Relaxed structures from a DFT study of one triplet O2 molecule in amorphous As2Se3

They can include metastable forms, forms that only their symmetry keeps from distorting, and reference structures, such as a clean host or a free molecule. Many lattices were held, and may come from another functional. Learned potentials proposed many of the starting structures, and made any amorphous part.

A cell of the film with one added O2 (42 As, 2 O and 63 Se atoms, net moment 2 μB), relaxed in r2SCAN+rVV10:
107
Lattice="14.635 -0.0197 0.0833 -0.0248 14.6683 -0.4297 0.09 -0.4382 14.8518" pbc="T T T"
Se 7.445 5.735 -0.076
Se 5.599 12.186 -0.008
As 10.502 9.622 0.067
O 4.639 8.647 0.15
Se 2.356 13.632 0.431
Se 11.914 11.502 0.535
Se 3.929 5.603 0.594
As 3.375 11.458 0.577
Se 13.722 10.006 0.757
Se 7.663 0.524 1.063
As 9.304 13.519 1.291
As 6.979 10.738 1.376
As 10.469 1.966 1.735
Se 12.73 6.555 1.831
As 10.325 6.675 1.93
Se 12.548 3.164 2.086
Se 6.18 3.401 2.299
Se 0.994 7.96 2.258
Se 0.368 1.113 2.426
Se 10.131 9.053 2.398
As 1.95 14.135 2.743
As 13.355 8.711 2.776
Se 0.544 12.167 2.937
Se 8.141 12.191 2.929
Se 6.84 7.241 3.204
Se 10.635 0.131 3.33
As 7.132 1.391 3.275
Se 5.224 -0.076 3.439
Se 2.859 3.139 3.48
As 2.186 9.301 3.902
Se 10.195 5.743 4.146
As 4.909 4.193 4.202
Se 14.423 4.82 4.408
As 12.651 3.191 4.476
As 13.847 0.994 4.614
As 7.788 5.562 4.647
Se 12.394 11.995 4.813
As 7.587 8.857 4.87
Se 3.074 7.315 4.961
As 0.111 12.105 5.292
As 4.112 0.803 5.387
As 1.631 3.825 5.483
Se 0.613 9.739 5.678
Se 5.657 10.022 5.651
Se 5.682 2.616 5.882
Se 11.063 8.756 6.058
Se 0.709 1.738 6.252
Se 9.299 11.857 6.327
Se 4.972 13.639 6.314
Se 7.795 7.11 6.542
Se 8.407 0.578 6.558
As 9.653 2.69 6.551
As 3.986 8.633 6.77
As 11.483 10.997 6.81
As 11.938 0.075 7.044
As 12.463 5.565 7.409
As 9.731 13.904 7.591
As 12.667 7.984 7.684
Se 5.215 6.906 7.947
Se 8.366 4.094 8.06
Se 0.133 5.374 8.089
Se 3.506 13.467 8.145
Se 11.325 2.156 8.179
Se 13.414 13.907 8.3
As 3.645 4.254 8.395
As 6.784 2.391 8.773
Se 5.666 10.865 8.881
As 7.659 9.516 9.169
Se 3.174 6.458 9.253
Se 11.415 6.687 9.264
As 7.214 13.855 9.392
Se 2.13 2.662 9.498
As 14.51 3.445 9.605
As 9.274 11.3 9.906
As 4.897 0.162 10.028
Se 5.457 4.029 9.98
Se 1.829 9.65 10.12
As 11.881 13.833 10.188
Se 8.01 1.365 10.566
As 12.561 10.316 10.587
As 0.457 7.779 10.954
Se 4.965 11.266 11.1
Se 7.673 6.433 11.153
Se 6.866 8.657 11.253
Se 10.347 9.804 11.425
Se 8.041 12.77 11.377
Se 13.163 12.41 11.623
Se 12.663 1.19 11.658
As 3.557 9.377 11.748
Se 14.386 4.347 11.881
Se 10.276 4.738 12.052
Se 4.013 -0.316 12.192
As 2.026 4.957 12.251
Se 13.471 8.975 12.343
As 3.763 2.061 12.545
As 10.667 1.452 13.002
Se 1.591 7.224 13.011
As 8.96 6.444 13.159
Se 2.357 10.836 13.279
As 5.532 4.8 13.545
Se 5.878 2.434 13.636
Se 11.269 3.618 13.874
O 5.492 8.117 14.039
Se 8.5 10.259 14.304
Se 2.243 1.893 14.407
As 1.915 4.244 14.681
Se 11.579 0.208 14.84

A cell of the film with one added O2 (42 As, 2 O and 63 Se atoms, net moment 2 μB), relaxed in r2SCAN+rVV10:
107
Lattice="14.635 -0.0197 0.0833 -0.0248 14.6683 -0.4297 0.09 -0.4382 14.8518" pbc="T T T"
Se 5.577 11.961 -0.142
As 10.496 9.531 0.146
Se 2.415 13.663 0.446
Se 3.996 5.916 0.5
Se 11.944 11.4 0.497
As 3.335 11.44 0.578
Se 13.703 9.854 0.792
Se 7.595 0.479 1.031
As 6.974 10.619 1.335
As 9.238 13.479 1.271
As 10.421 1.926 1.723
Se 12.474 3.178 2.091
As 10.303 6.682 2.066
Se 6.122 3.412 2.225
Se 12.7 6.523 2.281
Se 0.316 1.089 2.376
Se 0.941 7.922 2.431
Se 10.108 9.074 2.501
As 1.917 14.154 2.739
As 13.336 8.777 2.939
Se 8.055 12.141 2.891
Se 0.551 12.151 2.909
As 7.099 1.422 3.223
Se 6.771 7.268 3.247
Se 10.562 0.09 3.324
Se 2.815 3.098 3.439
Se 5.235 -0.092 3.477
As 2.191 9.302 3.992
As 4.856 4.188 4.138
Se 10.054 5.677 4.234
As 12.61 3.158 4.484
Se 14.4 4.768 4.497
As 13.79 0.952 4.563
As 7.648 5.58 4.728
Se 12.379 11.94 4.782
As 7.547 8.893 4.886
Se 3.046 7.335 5.097
As 0.091 12.151 5.259
As 4.102 0.815 5.399
As 1.622 3.714 5.484
Se 5.626 10.069 5.686
Se 5.666 2.643 5.841
Se 0.649 9.827 5.775
Se 11.111 8.676 6.115
Se 0.689 1.62 6.203
Se 9.303 11.774 6.286
As 9.639 2.611 6.424
Se 4.942 13.667 6.372
Se 8.367 0.512 6.496
Se 7.76 7.169 6.582
As 11.499 10.947 6.798
As 3.99 8.687 6.862
As 11.922 0.017 6.962
As 12.475 5.509 7.526
As 9.711 13.847 7.516
As 12.727 7.934 7.752
Se 8.398 4.069 7.927
Se 5.235 6.951 8.008
Se 11.307 2.111 8.063
Se 0.153 5.262 8.156
Se 3.493 13.502 8.217
Se 13.395 13.905 8.249
As 3.675 4.292 8.332
As 6.805 2.385 8.684
Se 5.654 10.943 8.921
As 7.629 9.56 9.172
Se 3.19 6.449 9.3
Se 2.248 2.6 9.407
Se 11.482 6.685 9.375
As 7.25 13.861 9.356
As 14.597 3.283 9.609
Se 5.5 4.029 9.894
As 9.298 11.302 9.885
As 4.962 0.206 10.032
Se 1.992 9.664 10.104
As 11.811 13.801 10.092
Se 8.037 1.389 10.495
As 12.593 10.377 10.564
As 0.497 7.867 10.888
Se 7.646 6.464 10.966
Se 5.044 11.302 11.172
Se 6.871 8.682 11.258
Se 10.387 9.821 11.409
Se 8.109 12.811 11.352
Se 12.418 1.207 11.57
Se 13.131 12.486 11.586
As 3.607 9.423 11.847
Se 14.485 4.105 11.905
Se 10.016 4.464 11.881
As 2.066 4.946 12.197
Se 4.262 -0.176 12.28
Se 13.599 9.126 12.322
As 3.954 2.202 12.569
As 9.054 6.449 12.882
Se 1.581 7.217 12.93
As 10.47 1.253 12.998
Se 2.308 10.867 13.295
As 5.566 5.098 13.431
Se 6.097 2.761 13.542
O 12.216 6.46 13.572
Se 10.988 3.46 13.789
O 13.255 5.982 14.03
Se 8.533 10.186 14.299
Se 2.564 2.029 14.53
Se 7.514 5.79 14.649
As 2.043 4.358 14.673
Se 11.563 0.171 14.845

A cell of the film with one added O2 (42 As, 2 O and 63 Se atoms, net moment 2 μB), relaxed in r2SCAN+rVV10:
107
Lattice="14.635 -0.0197 0.0833 -0.0248 14.6683 -0.4297 0.09 -0.4382 14.8518" pbc="T T T"
Se 6.498 6.752 -0.121
Se 5.614 12.08 -0.004
As 10.532 9.641 0.128
Se 3.418 5.711 0.477
Se 11.965 11.525 0.47
Se 2.399 13.554 0.452
As 3.411 11.389 0.685
Se 13.735 9.993 0.752
Se 7.578 0.616 0.957
As 9.25 13.627 1.158
As 10.591 2.014 1.391
As 7.069 10.739 1.407
Se 12.601 3.25 1.919
Se 12.675 6.625 1.966
As 10.263 6.807 2.043
Se 0.428 1.106 2.344
Se 6.226 3.557 2.299
Se 0.966 7.992 2.366
Se 10.147 9.206 2.494
As 1.962 14.121 2.738
As 13.337 8.798 2.834
Se 0.529 12.169 2.927
Se 8.181 12.32 2.878
Se 10.598 0.307 3.127
As 7.132 1.476 3.186
Se 6.869 7.272 3.302
Se 5.226 0.009 3.412
Se 2.908 3.101 3.427
As 2.152 9.335 4.011
As 4.896 4.223 4.208
Se 10.181 5.764 4.212
As 12.644 3.144 4.309
Se 14.428 4.777 4.296
As 13.845 0.962 4.486
As 7.792 5.57 4.741
Se 12.344 11.995 4.776
As 7.592 8.88 4.994
Se 3.029 7.346 5.064
As 0.055 12.153 5.276
As 4.171 0.813 5.424
As 1.625 3.787 5.392
Se 0.561 9.807 5.766
Se 5.656 10.022 5.796
Se 5.732 2.641 5.864
Se 11.017 8.761 6.059
Se 0.683 1.71 6.152
Se 5.09 13.651 6.344
Se 9.268 11.852 6.35
Se 8.443 0.577 6.455
As 9.637 2.714 6.491
Se 7.793 7.114 6.643
As 11.465 11.001 6.793
As 11.936 0.073 6.889
As 3.978 8.627 6.881
As 12.514 5.53 7.164
As 9.766 13.935 7.523
As 12.553 7.909 7.715
Se 0.153 5.386 7.961
Se 5.195 6.859 8
Se 11.346 2.151 8.066
Se 8.365 4.064 8.065
Se 13.48 13.925 8.102
Se 3.639 13.352 8.17
As 3.602 4.178 8.34
As 6.786 2.347 8.748
Se 11.275 6.387 9.051
Se 5.816 10.707 9.126
Se 3.147 6.357 9.274
As 7.802 9.341 9.309
Se 2.064 2.603 9.437
As 14.451 3.41 9.384
As 7.342 13.831 9.414
Se 5.425 3.981 9.914
As 9.38 11.195 9.942
As 11.988 13.889 10.011
As 5.019 0.088 10.05
Se 2.329 9.571 10.191
As 12.717 10.417 10.52
Se 8.022 1.379 10.585
As 0.63 7.925 10.864
Se 7.944 6.098 11.228
Se 12.82 1.261 11.429
Se 7.078 8.318 11.37
Se 5.368 11.073 11.423
Se 8.229 12.77 11.385
Se 10.571 9.833 11.483
Se 13.313 12.54 11.462
Se 14.171 4.36 11.642
As 3.821 9.257 12.03
As 1.817 4.846 12.105
Se 4.293 -0.289 12.292
Se 13.822 9.277 12.29
O 11.461 6.672 12.419
As 3.775 2.07 12.462
As 10.815 1.385 12.739
Se 1.567 7.119 12.926
O 12.31 6.614 13.306
As 4.991 5.083 13.409
Se 2.421 10.677 13.399
As 8.672 6.311 13.512
Se 5.781 2.814 13.604
Se 11.259 3.594 13.601
Se 9.009 4.021 14.214
Se 2.183 1.809 14.258
Se 8.545 10.261 14.311
As 1.557 4.106 14.497
Se 11.647 0.086 14.611

A cell of the film with one added O2 (42 As, 2 O and 63 Se atoms, net moment 2 μB), relaxed in r2SCAN+rVV10:
107
Lattice="14.635 -0.0197 0.0833 -0.0248 14.6683 -0.4297 0.09 -0.4382 14.8518" pbc="T T T"
Se 11.286 0.501 0.122
Se 3.882 5.849 0.546
As 3.314 11.413 0.466
Se 2.493 13.687 0.482
Se 11.775 11.211 0.642
Se 13.783 10.015 0.82
Se 7.431 0.315 1.05
As 6.92 10.339 0.968
Se 12.753 6.536 1.232
As 9.036 13.255 1.268
Se 9.439 8.316 1.576
As 10.208 1.685 1.923
As 10.5 6.122 1.888
Se 1.111 7.791 2.142
Se 12.242 2.996 2.213
Se 6.096 3.363 2.191
Se 0.302 1.052 2.4
As 13.465 8.424 2.606
Se 7.713 11.834 2.711
As 1.981 14.195 2.783
Se 10.315 14.426 2.981
Se 0.689 12.153 3.081
As 7.102 1.4 3.208
Se 2.861 3.095 3.457
Se 7.009 6.959 3.451
Se 5.269 -0.107 3.615
O 10.611 10.92 3.599
As 2.254 9.169 3.812
O 10.907 9.741 3.818
As 4.91 4.201 4.126
Se 14.34 4.711 4.324
Se 10.658 6.238 4.294
As 13.786 0.924 4.589
As 12.572 3.101 4.586
As 8.362 5.476 4.781
Se 3.3 7.217 4.767
As 7.868 8.682 4.94
Se 12.797 12.191 5.277
As 1.573 3.775 5.417
As 4.198 0.899 5.513
Se 0.603 9.506 5.529
As 0.543 11.951 5.474
Se 5.928 9.886 5.631
Se 5.817 2.722 5.846
Se 0.695 1.66 6.194
Se 9.638 12.191 6.29
Se 4.974 13.691 6.416
Se 8.655 0.868 6.581
As 4.125 8.558 6.604
Se 8.106 6.966 6.677
As 9.797 3.014 6.807
Se 11.09 9.051 6.802
As 12.138 0.375 7.299
As 11.676 11.347 7.252
As 12.42 5.653 7.581
As 9.873 14.171 7.683
Se 5.21 6.824 7.898
Se 0.08 5.159 8.109
As 12.805 8.024 8.147
Se 3.475 13.517 8.223
As 3.563 4.118 8.345
Se 8.401 4.225 8.38
Se 11.429 2.42 8.453
Se 13.583 14.209 8.583
As 6.807 2.455 8.811
Se 5.59 10.89 8.784
Se 3.114 6.406 9.03
As 7.534 9.476 9.105
As 7.248 13.882 9.345
Se 2.086 2.605 9.591
Se 11.546 6.592 9.602
As 14.442 3.313 9.732
As 9.216 11.242 9.754
Se 5.351 4.027 9.961
Se 1.887 9.575 10.047
As 4.95 0.191 10.051
As 11.894 13.833 10.285
Se 7.948 1.376 10.637
As 12.624 10.379 10.59
As 0.467 7.759 10.91
Se 7.54 6.452 11.002
Se 4.954 11.301 11.018
Se 6.704 8.658 11.189
Se 10.364 9.773 11.243
Se 8.078 12.727 11.288
As 3.509 9.463 11.799
Se 13.123 12.42 11.774
Se 12.375 1.213 11.858
Se 14.336 4.312 11.972
Se 9.881 4.459 12.059
As 1.992 4.929 12.247
Se 4.272 -0.213 12.301
Se 13.508 8.982 12.31
As 3.942 2.161 12.595
As 8.892 6.487 12.97
Se 1.59 7.217 12.971
As 10.351 1.259 13.171
Se 2.204 10.926 13.229
As 5.421 5.078 13.45
Se 6.067 2.769 13.578
Se 10.83 3.479 13.996
Se 8.606 10.184 14.015
Se 5.607 11.284 14.374
Se 2.499 1.965 14.516
As 10.613 8.917 14.555
As 1.942 4.284 14.696
Se 7.271 5.961 14.696

A cell of the film with one added O2 (42 As, 2 O and 63 Se atoms, net moment 2 μB), relaxed in r2SCAN+rVV10:
107
Lattice="14.635 -0.0197 0.0833 -0.0248 14.6683 -0.4297 0.09 -0.4382 14.8518" pbc="T T T"
As 2.055 4.906 -0.116
As 10.525 9.729 0.023
Se 5.538 12.133 0.093
Se 4.152 5.958 0.508
Se 13.775 9.978 0.612
Se 12.007 11.53 0.61
As 3.342 11.375 0.759
Se 2.286 13.543 0.85
Se 7.734 0.487 1.033
As 9.381 13.519 1.31
As 10.418 6.704 1.441
As 7.04 10.751 1.427
Se 12.821 6.486 1.643
As 10.66 1.952 1.678
Se 12.8 3.065 1.97
Se 5.939 3.208 1.991
Se 1.108 7.882 2.219
Se 10.161 8.961 2.296
As 13.457 8.629 2.598
Se 0.203 0.808 2.707
Se 6.653 7.463 2.929
Se 8.22 12.216 2.964
Se 0.315 11.849 3.149
Se 5.243 14.462 3.103
As 7.046 1.411 3.17
As 1.715 13.833 3.161
Se 10.749 0.139 3.313
Se 2.634 3.145 3.308
Se 9.787 5.23 3.267
As 4.753 4.196 3.854
As 2.137 9.186 3.998
As 7.533 5.597 4.167
As 12.647 3.397 4.357
Se 14.374 5.034 4.635
As 7.518 8.926 4.666
As 13.766 1.214 4.903
O 11.06 7.622 4.901
Se 12.105 11.238 4.916
Se 3.208 7.256 5.008
O 12.248 7.293 4.989
As 3.994 0.849 5.282
As 1.688 3.964 5.388
As 14.399 11.597 5.553
Se 5.461 2.777 5.706
Se 5.669 10.079 5.69
Se 0.5 9.302 5.753
As 9.534 2.5 6.025
Se 7.852 7.024 6.117
Se 8.258 0.434 6.293
Se 0.77 1.969 6.365
Se 4.822 13.775 6.369
As 11.702 14.423 6.358
Se 9.031 11.709 6.48
As 3.994 8.698 6.78
As 11.225 11.054 7.167
Se 11.354 2.039 7.519
As 9.486 13.884 7.507
Se 8.43 4.018 7.583
Se 10.558 8.793 7.609
As 12.673 5.695 7.775
Se 5.305 7.088 8.015
Se 13.266 13.97 8.144
Se 0.399 5.52 8.221
Se 3.409 13.614 8.25
As 6.839 2.401 8.448
As 3.737 4.479 8.389
As 12.734 8.084 8.355
Se 5.547 11.007 9.028
As 7.511 9.613 9.226
As 7.129 13.911 9.319
Se 2.36 2.804 9.539
Se 3.509 6.616 9.536
As 0.082 3.547 9.56
Se 5.663 4.059 9.767
Se 11.907 6.483 9.928
As 4.885 0.339 10.024
As 9.181 11.359 9.951
As 11.705 13.921 10.006
Se 8.101 1.435 10.255
Se 1.92 9.854 10.258
As 12.434 10.51 10.604
Se 7.724 6.516 10.944
As 0.469 8.003 10.966
Se 6.822 8.674 11.317
Se 5.008 11.386 11.291
Se 8.011 12.956 11.348
Se 12.312 1.363 11.408
Se 10.275 9.957 11.541
Se 13.027 12.649 11.549
Se 10.15 4.526 11.902
Se 14.544 4.237 11.976
As 3.559 9.529 11.959
Se 4.208 -0.064 12.273
As 2.09 5.138 12.283
Se 13.46 9.209 12.328
As 3.974 2.316 12.561
As 9.151 6.524 12.857
As 10.517 1.393 13.027
Se 1.475 7.36 13.065
Se 6.179 2.804 13.431
As 5.666 5.146 13.379
Se 2.334 10.984 13.466
Se 11.178 3.583 13.81
Se 8.514 10.385 14.324
Se 2.617 2.136 14.54
Se 7.63 5.79 14.599
Se 11.669 0.158 14.744
